At the rev-vdW-DF2 level, Rh(cod) adsorbed on Rh(100) (cod: 1,5-cyclooctadiene) shows a nearest-neighbor distance from adsorbate Rh to surface Rh of 2.61 Å, a length of the longest Rh-C bond within the adsorbed species of 2.20 Å and a maximum C-C bond length within the adsorbate of 1.54 Å.